an optimally tuned hybrid (PBE-based) predicts that Rb₃Au₃P₂ (R-3m) has a tuned short-range Fock exchange fraction α of 20.4 % and a second central moment of the Wannier function used in the tuning procedure of 3.78 Å².

r2SCAN predicts that LaSbO₂Cl₂ (Cm) has a magnetization M of 0.00 μB per atom.

r²SCAN+rVV10 gives Na₂BeF₄ (Pnma) (remark: without LO-TO splitting) a highest phonon wavenumber at q = 0 (without LO–TO splitting) of 910 cm-1.

HSE06 predicts that PdF₄ (Fdd2) has a calculated electronic band gap of 2.98 eV.

HSE06 gives KLiS (P4/nmm) a calculated smallest valence-to-conduction band separation at the same k-point of 4.20 eV.

r2SCAN gives Hf₂B₃Cl (P-3m1) a magnetization M of 0.00 μB per atom.

r²SCAN, for the best-conducting or the mean polarisation gives NbSe4 (Pccm) a photon energy at which the imaginary part of the interband dielectric function reaches 1 (highest-conductivity polarization or polarization average) of 2.24 eV and a lowest plasmon energy (best-conducting or mean polarization) of 1.19 eV.

r²SCAN+rVV10 gives SrZnI₄ (I222) a calculated smallest valence-to-conduction band separation at the same k-point of 3.62 eV.